the product complex for the gas-phase ligand-exchange reaction WOF4 + Al(CH3)2Cl → WOClF3 + Al(CH3)2F (singlet state) was studied in ωB97X-D3(BJ) (ωB97X-V for some structures), where its entropy minus the summed entropies of the isolated reactants, all at 1 bar and 298 K equals -181.3 J/(mol K).
the entrance-channel complex of the gas-phase MoBr4 + CH3OH → Mo(CH3O)Br3 + HBr protolysis (spin multiplicity 3) was studied in ωB97X-D3(BJ), where its entropy minus the summed entropies of the isolated reactants, all at 1 bar and 298 K equals -143.1 J/(mol K), its Hirshfeld fragment charge (first reactant) equals -0.18 e and its net spin population (α − β) on the first reactant moiety equals 1.96.
Within ωB97X-D3(BJ), the reactant complex (RC) of the oxidative addition Ru(CO)4(g) + HBr(g) → RuHBr(CO)4(g) (singlet state) is found to have an entropy minus the summed entropies of the isolated reactants, all at 1 bar and 298 K of -131.4 J/(mol K) and a Hirshfeld fragment charge (first reactant) of -0.16 e.
the reactant complex of the gas-phase protolysis TiCp(OH)2Cl + H2O → TiCp(OH)3 + HCl (singlet) was studied in ωB97X-D3(BJ), where its entropy minus the summed entropies of the isolated reactants, all at 1 bar and 298 K equals -139.5 J/(mol K) and its Hirshfeld fragment charge (first reactant) equals -0.04 e.
the reactant complex of the gas-phase abstraction Rh(EtCp)(cod) + CH3 → Rh(cyclo[CH2CH2CHCHCH2CHCHCH])(EtCp) + CH4 (doublet; cod: 1,5-cyclooctadiene) was studied in ωB97X-D3(BJ), where its entropy minus the summed entropies of the isolated reactants, all at 1 bar and 298 K equals -93.5 J/(mol K), its Hirshfeld fragment charge (first reactant) equals -0.02 e and its net spin population (α − β) on the first reactant moiety equals 0.04.
the product complex of the gas-phase protolysis InHCl2 + H2 → InH2Cl + HCl (singlet) was studied in ωB97X-D3(BJ), where its entropy minus the summed entropies of the isolated reactants, all at 1 bar and 298 K equals -96.8 J/(mol K) and its Hirshfeld fragment charge (first reactant) equals -0.01 e.
Within ωB97X-D3(BJ), the product complex for the gas-phase ligand-exchange reaction PtF6 + BCl3 → PtClF5 + BCl2F (spin multiplicity 3) is found to have an entropy minus the summed entropies of the isolated reactants, all at 1 bar and 298 K of -137.2 J/(mol K), a bond length d_F–B of the additional bond between the two reacting species of 1.48 angstrom, a Mayer bond index of the additional F–B bond joining the two reactants of 0.75, a bond length d_F–Cl of the additional bond between the two reacting species of 4.14 angstrom, a Mayer bond index of the additional F–Cl bond joining the two reactants of 0.13 and a Hirshfeld fragment charge (first reactant) of -0.21 e.
the entrance-channel complex of the gas-phase Sn(CH3)2(OH)2 + H2O → Sn(CH3)(OH)3 + CH4 protolysis (singlet state) was studied in ωB97X-D3(BJ), where its entropy minus the summed entropies of the isolated reactants, all at 1 bar and 298 K equals -132.3 J/(mol K) and its Hirshfeld fragment charge (first reactant) equals 0.01 e.
Within ωB97X-D3(BJ), the reactant complex of the gas-phase oxygen transfer Ir(hfac)(CO) + N2O → IrO(hfac)(CO) + N2 (singlet; hfac: hexafluoroacetylacetonate) is found to have an entropy minus the summed entropies of the isolated reactants, all at 1 bar and 298 K of -157.6 J/(mol K), a bond length d_Ir–N of the additional bond between the two reacting species of 1.97 angstrom, a Mayer bond index of the additional Ir–N bond joining the two reactants of 0.66 and a Hirshfeld fragment charge (first reactant) of -0.13 e.
Within ωB97X-D3(BJ), the product complex of the gas-phase ligand exchange Mo(CH3)Cl4 + Al(CH3)3 → Mo(CH3)2Cl3 + Al(CH3)2Cl (doublet) is found to have an entropy minus the summed entropies of the isolated reactants, all at 1 bar and 298 K of -202.3 J/(mol K), a bond length d_Cl–Al of the additional bond between the two reacting species of 2.30 angstrom, a Mayer bond index of the additional Cl–Al bond joining the two reactants of 0.59, a Hirshfeld fragment charge (first reactant) of 0.04 e and a net spin population (α − β) on the first reactant moiety of 0.99.
Within ωB97X-D3(BJ), the encounter complex for gas-phase conversion of InCl3 and SiH(CH3)3 into InHCl2 and SiCl(CH3)3 by ligand exchange (singlet state) is found to have an entropy minus the summed entropies of the isolated reactants, all at 1 bar and 298 K of -140.3 J/(mol K), a bond length d_In–Si of the additional bond between the two reacting species of 3.25 angstrom, a Mayer bond index of the additional In–Si bond joining the two reactants of 0.13 and a Hirshfeld fragment charge (first reactant) of -0.20 e.
the product complex of the gas-phase ligand exchange Pt(MeCp)(CH3)3 + TiCl4 → Pt(MeCp)(CH3)2Cl + Ti(CH3)Cl3 (singlet state) was studied in ωB97X-D3(BJ), where its entropy minus the summed entropies of the isolated reactants, all at 1 bar and 298 K equals -179.8 J/(mol K) and its Hirshfeld fragment charge (first reactant) equals 0.30 e.